DFT results

[r²SCAN] WRuB4 (No. 187): mean density of states in a window of roughly ±0.2 eV centred on EF = 0.311 states/eV per atom